Computed values

Ba₃Th₂ZrAs₆ in C2/m, No. 12 was studied in HSE06 hybrid DFT, where its computed bandgap energy equals 0.28 eV.